DFT results

Ba2RhF8 [C2/m]
functional: r2SCAN
electron m* (∥ a): 46 m_e

Ba₂GeSe₄ [P2₁/m]
functional: r²SCAN+rVV10
electron effective mass along b: 0.32 m_e
electron effective mass at 24° from the c axis: 0.52 m_e
electron eff. mass (24° off the (100) normal): 1.8 m_e

CsHgPuTe₃ [P2₁/m]
functional: r²SCAN+rVV10
electron effective mass along b: 1.1 m_e
effective electron mass m*_e (∥ [101]): 3.4 m_e

TlSeO2F [P21/m]
functional: r²SCAN+rVV10
electron m* (∥ a): 0.43 m_e
electron effective mass along b: 2.7 m_e
effective mass of electrons along the ab-plane normal: 4.4 m_e